## Al adatom on free-standing graphene with a divacancy having 4 edge C atoms substituted by O, at the saddle point for penetration through the sheet
r2SCAN+rVV10 results
remark: the spin state depends on the k-mesh
Hirshfeld spin population of Al, N↑ − N↓: 0.02 μB
spin moment of the whole cell (N↑ − N↓): 1 μB

## one Al atom on free-standing pristine monolayer 1H-WSe2, at 2% biaxial tension, where it lands
r2SCAN+rVV10 results
remark: the spin state depends on the k-mesh
Hirshfeld spin population of Al, N↑ − N↓: 0.01 μB
spin moment of the whole cell (N↑ − N↓): 1 μB